MACE-MPA-0 (machine-learned potential) run on CrAl (Pm-3m) (remark: not the ground state; without LO-TO splitting) finished: highest phonon wavenumber at q = 0 (without LO–TO splitting) = 279 cm^-1
DFT-HSE06 run on Li2Ba2SbBi (P-6m2, #187) finished: calculated E_g (direct) = 1.317 eV